Computed values

Crystal & Symmetry & System & Functional & Result \\
\hline
Cu$_3$In$_3$SiSe$_8$ & P$\bar{4}$, #81 & (110) surface plane, Cu$_2$In$_2$Se$_4$ termination above 2 Se and, on the other side, 2 Se termination above CuInSi & r2SCAN+rVV10 & averaged surface energy E$_{surf}$ 0.56 J/m2; directionally averaged mean tensile surface stress f 0.4 N/m \\
ScGaO$_3$ & P6$_3$cm, #185 & (21$\bar{3}$0) surface plane, Ga$_{0.5}$O (out of ScGaO$_3$) termination above half a plane of O, ScGa$_{0.5}$O (out of ScGaO), half a plane of O and ScGaO$_3$ and, on the other side, half a plane of O termination above 0.5 Ga (out of ScGaO), half a plane of O, ScGa$_{0.5}$O$_2$ (out of ScGaO$_3$) and ScGaO$_3$ & r²SCAN & averaged surface energy E$_{surf}$ 1.25 J/m2; energy of filled surface states above the top of the valence band 0.20 eV; directionally averaged mean tensile surface stress f 1.6 N/m \\